Simulation summary

| crystal | system | theory | remark | result |
|---|---|---|---|---|
| V_O–N complex near the SiO$_2$/GaN(1-100) interface | 0.7 Å into the a-SiO$_2$ from interface 1 | HSE06 hybrid DFT | one site in one model; includes a wider rearrangement of the stack; not checked against measurements | binding energy E$_b$ referenced to an isolated N atom, positive for a bound state, with the defect charge unchanged at 0 4.38 eV; energy cost of removing the bound N as a free atom with E$_F$ at mid-gap of GaN 4.38 eV; binding energy with respect to free atomic nitrogen for a Fermi level at the GaN conduction-band edge (positive means favourable) 5.96 eV |
| oxygen vacancy with incorporated nitrogen near the interface between amorphous HfO$_2$ and the amorphous SiO$_2$ beneath it | 0.8 Å into the a-SiO$_2$ from interface 1 | HISS | one site in one model; a nearby site is lower; a lower state of another sort isn't counted; not checked against measurements | binding energy E$_b$ referenced to an isolated N atom, positive for a bound state, for the Fermi level at the valence band maximum of amorphous HfO$_2$ 0.99 eV |
| an O vacancy with added N near the interface of amorphous HfO2 on amorphous In2O3 | 2.0 Å into the amorphous HfO2 from interface 1 | HSE06 hybrid DFT | one site in one model; not checked against measurements | binding energy E$_b$ referenced to an isolated N atom, positive for a bound state, with the defect charge unchanged at 0 4.34 eV |
| oxygen vacancy with incorporated nitrogen near the interface between amorphous HfO$_2$ and the amorphous InGa$_3$Zn$_2$O$_8$ beneath it | 2.0 Å into the a-HfO$_2$ from interface 1 | r2SCAN meta-GGA | one site in one model; includes a wider rearrangement of the stack; a lower state of another sort isn't counted; a lower structure may be missing; not checked against measurements | binding energy E$_b$ referenced to an isolated N atom, positive for a bound state, with the defect charge unchanged at +2 1.35 eV |
| an O vacancy with added N near the interface of amorphous Al2O3 on bixbyite In2O3(001) | 2.4 Å into the bixbyite In2O3 from interface 1 | r2SCAN meta-GGA | one site in one model; the passivant doesn't stay bonded at the defect; includes a wider rearrangement of the stack; an unsure charge correction; not checked against measurements | nitrogen binding energy relative to the gas-phase atom (Fermi level at the valence-band maximum of In$_2$O$_3$ in the bixbyite structure, positive if favourable) 4.18 eV |
| an O vacancy with added N near the interface of amorphous Al2O3 on SnO(001) | 1.1 Å into the amorphous Al2O3 from interface 1 | HSE06+D3(BJ) | one site in one model; not checked against measurements | N binding energy E$_b$ (free-atom reference, E$_F$ at the SnO VBM, positive = bound) 6.24 eV; energy cost of removing the bound N as a free atom with E$_F$ at mid-gap of SnO 6.36 eV; binding energy with respect to free atomic nitrogen for a Fermi level at the SnO conduction-band edge (positive means favourable) 6.48 eV |
| oxygen vacancy with incorporated nitrogen near the interface between amorphous Al$_2$O$_3$ and the amorphous InGaZnO$_4$ beneath it | 2.0 Å into the a-Al$_2$O$_3$ from interface 1 | r2SCAN meta-GGA | one site in one model; a lower state of another sort isn't counted; a lower structure may be missing; the defect moves or rebonds away from this site; includes a wider rearrangement of the stack; an unsure charge correction; not checked against measurements | binding energy E$_b$ referenced to an isolated N atom, positive for a bound state, for the Fermi level at the valence band maximum of amorphous InGaZnO$_4$ 5.79 eV; E$_{bind}$ of N (isolated-atom reference, positive = stable against loss of the atom), E$_F$ at mid-gap of amorphous InGaZnO$_4$ 3.53 eV |
| O vacancy with added N near the interface of amorphous Al$_2$O$_3$ on β-Ga$_2$O$_3$(-201) | 1.1 Å into the a-Al$_2$O$_3$ from interface 1 | r2SCAN meta-GGA | one site in one model; not checked against measurements | binding energy E$_b$ referenced to an isolated N atom, positive for a bound state, with the defect charge unchanged at +1 5.00 eV; binding energy E$_b$ referenced to an isolated N atom, positive for a bound state, with the defect charge unchanged at 0 6.78 eV; binding energy (positive if bound) relative to a free N atom (Fermi level at the CBM of β-Ga2O3) 7.54 eV |
| oxygen vacancy with incorporated nitrogen near the interface between amorphous HfO$_2$ and the amorphous Al$_2$O$_3$ beneath it | 0.1 Å into the a-Al$_2$O$_3$ from interface 1 | HISS | one site in one model; the defect moves or rebonds away from this site; a lower structure may be missing; includes a wider rearrangement of the stack; not checked against measurements | binding energy E$_b$ referenced to an isolated N atom, positive for a bound state, with the defect charge unchanged at +2 1.51 eV; E$_{bind}$ of N (isolated-atom reference, positive = stable against loss of the atom), E$_F$ at mid-gap of amorphous HfO$_2$ 2.10 eV |
| oxygen vacancy with incorporated nitrogen near the interface between amorphous SiO$_2$ and the amorphous InGaZnO$_4$ beneath it | 2.2 Å into the a-InGaZnO$_4$ from interface 2 | HSE06 hybrid DFT | one site in one model; the defect moves or rebonds away from this site; an unsure charge correction; a lower structure may be missing; includes a wider rearrangement of the stack; not checked against measurements | binding energy E$_b$ referenced to an isolated N atom, positive for a bound state, with the defect charge unchanged at +2 2.11 eV |
| a regular Si-Si bond with added N near the interface of Si4O5N2 on Si(001) | 0.1 Å into the amorphous Si4O5N2 from interface 2 | HISS | one site in one model; a lower state of another sort isn't counted; not checked against measurements | binding energy E$_b$ referenced to an isolated N atom, positive for a bound state, with the defect charge unchanged at 0 5.61 eV; dissociation energy to release a free N atom with the Fermi level at midgap of Si (positive if bound) 5.61 eV |